ZnMnGa4Se8 [C2] by r²SCAN+rVV10 => rms atomic displacement of zinc per Cartesian direction at 298 K 0.115 Å, rms atomic displacement of manganese per Cartesian direction at 298 K 0.118 Å, rms atomic displacement of gallium per Cartesian direction at 298 K 0.105 Å, rms atomic displacement of selenium per Cartesian direction at 298 K 0.104 Å
Na2Ca3B5O8(SO4)2(OH)2Cl [C2/c] by r²SCAN => rms atomic displacement of oxygen per Cartesian direction at 298 K 0.106 Å
Ba4Ru3O10 [Cmce] by r²SCAN => rms atomic displacement of barium per Cartesian direction at 298 K 0.090 Å, rms atomic displacement of ruthenium per Cartesian direction at 298 K 0.063 Å, rms atomic displacement of oxygen per Cartesian direction at 298 K 0.097 Å
BaPd2As2 [I4/mmm] by r²SCAN => rms atomic displacement of barium per Cartesian direction at 298 K 0.089 Å, rms atomic displacement of palladium per Cartesian direction at 298 K 0.097 Å, rms atomic displacement of arsenic per Cartesian direction at 298 K 0.089 Å
Sr2Cu2ZnO2S2 [I4/mmm] by r²SCAN => rms atomic displacement of strontium per Cartesian direction at 298 K 0.086 Å, rms atomic displacement of copper per Cartesian direction at 298 K 0.146 Å, rms atomic displacement of zinc per Cartesian direction at 298 K 0.102 Å, rms atomic displacement of oxygen per Cartesian direction at 298 K 0.091 Å, rms atomic displacement of sulfur per Cartesian direction at 298 K 0.095 Å
PrBO3 [Pnma] by r²SCAN => rms atomic displacement of praseodymium per Cartesian direction at 298 K 0.069 Å, rms atomic displacement of boron per Cartesian direction at 298 K 0.073 Å, rms atomic displacement of oxygen per Cartesian direction at 298 K 0.087 Å
Ba3(BO3)As [P63/mmc] by r²SCAN => rms atomic displacement of barium per Cartesian direction at 298 K 0.105 Å, rms atomic displacement of boron per Cartesian direction at 298 K 0.088 Å, rms atomic displacement of arsenic per Cartesian direction at 298 K 0.108 Å, rms atomic displacement of oxygen per Cartesian direction at 298 K 0.106 Å
BaSi2As2 [P42mc] by r²SCAN+rVV10 => rms atomic displacement of barium per Cartesian direction at 298 K 0.109 Å, rms atomic displacement of silicon per Cartesian direction at 298 K 0.085 Å, rms atomic displacement of arsenic per Cartesian direction at 298 K 0.090 Å
Na2HfCl6 [R-3] by r²SCAN+rVV10 => rms atomic displacement of sodium per Cartesian direction at 298 K 0.196 Å, rms atomic displacement of hafnium per Cartesian direction at 298 K 0.132 Å, rms atomic displacement of chlorine per Cartesian direction at 298 K 0.162 Å
Cr2F5 (chromium(II,III) fluoride) [C2/c] by r²SCAN+U => rms atomic displacement of chromium per Cartesian direction at 298 K 0.086 Å, rms atomic displacement of fluorine per Cartesian direction at 298 K 0.122 Å
Cu2InAlTe4 [I-42m] by r²SCAN+rVV10 => rms atomic displacement of copper per Cartesian direction at 298 K 0.132 Å, rms atomic displacement of indium per Cartesian direction at 298 K 0.116 Å, rms atomic displacement of aluminum per Cartesian direction at 298 K 0.108 Å, rms atomic displacement of tellurium per Cartesian direction at 298 K 0.106 Å
BaVOF4 [Fdd2] by r²SCAN+U => rms atomic displacement of barium per Cartesian direction at 298 K 0.107 Å, rms atomic displacement of vanadium per Cartesian direction at 298 K 0.089 Å, rms atomic displacement of oxygen per Cartesian direction at 298 K 0.135 Å, rms atomic displacement of fluorine per Cartesian direction at 298 K 0.127 Å
Al2CO (aluminum monoxycarbide) [Pna21] by r²SCAN => rms atomic displacement of aluminum per Cartesian direction at 298 K 0.064 Å, rms atomic displacement of carbon per Cartesian direction at 298 K 0.066 Å, rms atomic displacement of oxygen per Cartesian direction at 298 K 0.066 Å
CuIn5Se8 [F-43m] by r²SCAN+rVV10 => rms atomic displacement of copper per Cartesian direction at 298 K 0.138 Å, rms atomic displacement of indium per Cartesian direction at 298 K 0.122 Å, rms atomic displacement of selenium per Cartesian direction at 298 K 0.108 Å
Cu2GeS3 (copper germanium sulfide) [Cmc21] by r²SCAN => rms atomic displacement of copper per Cartesian direction at 298 K 0.117 Å, rms atomic displacement of germanium per Cartesian direction at 298 K 0.085 Å, rms atomic displacement of sulfur per Cartesian direction at 298 K 0.091 Å
Ba2CoB6O12 [R-3] by r²SCAN+U => rms atomic displacement of barium per Cartesian direction at 298 K 0.092 Å, rms atomic displacement of cobalt per Cartesian direction at 298 K 0.084 Å, rms atomic displacement of boron per Cartesian direction at 298 K 0.090 Å, rms atomic displacement of oxygen per Cartesian direction at 298 K 0.105 Å
BaSi6N8 [Imm2] by r²SCAN => rms atomic displacement of barium per Cartesian direction at 298 K 0.086 Å, rms atomic displacement of silicon per Cartesian direction at 298 K 0.053 Å, rms atomic displacement of nitrogen per Cartesian direction at 298 K 0.067 Å
Sr3CaCu2O6 [Cm] by r²SCAN => rms atomic displacement of strontium per Cartesian direction at 298 K 0.072 Å, rms atomic displacement of calcium per Cartesian direction at 298 K 0.082 Å, rms atomic displacement of copper per Cartesian direction at 298 K 0.069 Å, rms atomic displacement of oxygen per Cartesian direction at 298 K 0.084 Å
half-Heusler ScNiBi by r²SCAN => rms atomic displacement of scandium per Cartesian direction at 298 K 0.077 Å, rms atomic displacement of nickel per Cartesian direction at 298 K 0.078 Å, rms atomic displacement of bismuth per Cartesian direction at 298 K 0.070 Å
CdIn2GeAs4 [I-42m] by r²SCAN+rVV10 => rms atomic displacement of cadmium per Cartesian direction at 298 K 0.128 Å, rms atomic displacement of indium per Cartesian direction at 298 K 0.111 Å, rms atomic displacement of germanium per Cartesian direction at 298 K 0.095 Å, rms atomic displacement of arsenic per Cartesian direction at 298 K 0.102 Å
Bi3SbTe6 [R-3m] by r²SCAN+rVV10 => rms atomic displacement of bismuth per Cartesian direction at 298 K 0.126 Å, rms atomic displacement of antimony per Cartesian direction at 298 K 0.130 Å, rms atomic displacement of tellurium per Cartesian direction at 298 K 0.116 Å
MnSiN2 [Pna21] by r²SCAN => rms atomic displacement of manganese per Cartesian direction at 298 K 0.073 Å, rms atomic displacement of silicon per Cartesian direction at 298 K 0.055 Å, rms atomic displacement of nitrogen per Cartesian direction at 298 K 0.065 Å
DyWB4 [Pbam] by r²SCAN => rms atomic displacement of dysprosium per Cartesian direction at 298 K 0.051 Å, rms atomic displacement of tungsten per Cartesian direction at 298 K 0.041 Å, rms atomic displacement of boron per Cartesian direction at 298 K 0.060 Å
Tb2Te4O11 [C2/c] by r²SCAN => rms atomic displacement of terbium per Cartesian direction at 298 K 0.077 Å, rms atomic displacement of tellurium per Cartesian direction at 298 K 0.081 Å, rms atomic displacement of oxygen per Cartesian direction at 298 K 0.100 Å
La4NiCo3O12 [P-1] by r²SCAN+U => rms atomic displacement of lanthanum per Cartesian direction at 298 K 0.072 Å, rms atomic displacement of nickel per Cartesian direction at 298 K 0.060 Å, rms atomic displacement of cobalt per Cartesian direction at 298 K 0.057 Å, rms atomic displacement of oxygen per Cartesian direction at 298 K 0.084 Å
Na3GeTe3 [P21/c] by r²SCAN+rVV10 => rms atomic displacement of sodium per Cartesian direction at 298 K 0.215 Å, rms atomic displacement of germanium per Cartesian direction at 298 K 0.126 Å, rms atomic displacement of tellurium per Cartesian direction at 298 K 0.166 Å
NiV2Te2O10 [P-1] by r²SCAN+U => rms atomic displacement of nickel per Cartesian direction at 298 K 0.074 Å, rms atomic displacement of vanadium per Cartesian direction at 298 K 0.070 Å, rms atomic displacement of tellurium per Cartesian direction at 298 K 0.072 Å, rms atomic displacement of oxygen per Cartesian direction at 298 K 0.087 Å
Al3CrS6 [R3] by r²SCAN => rms atomic displacement of aluminum per Cartesian direction at 298 K 0.084 Å, rms atomic displacement of chromium per Cartesian direction at 298 K 0.072 Å, rms atomic displacement of sulfur per Cartesian direction at 298 K 0.077 Å
SiSe [Cmc21] by r²SCAN+rVV10 => rms atomic displacement of silicon per Cartesian direction at 298 K 0.113 Å, rms atomic displacement of selenium per Cartesian direction at 298 K 0.135 Å
CsIn3O5 [Pnma] by r²SCAN => rms atomic displacement of cesium per Cartesian direction at 298 K 0.126 Å, rms atomic displacement of indium per Cartesian direction at 298 K 0.082 Å, rms atomic displacement of oxygen per Cartesian direction at 298 K 0.096 Å
YbCdPb [P-62m] by r²SCAN => rms atomic displacement of ytterbium per Cartesian direction at 298 K 0.119 Å, rms atomic displacement of cadmium per Cartesian direction at 298 K 0.136 Å, rms atomic displacement of lead per Cartesian direction at 298 K 0.114 Å
β-hafnium oxide phosphate by r²SCAN => rms atomic displacement of hafnium per Cartesian direction at 298 K 0.056 Å, rms atomic displacement of phosphorus per Cartesian direction at 298 K 0.058 Å, rms atomic displacement of oxygen per Cartesian direction at 298 K 0.091 Å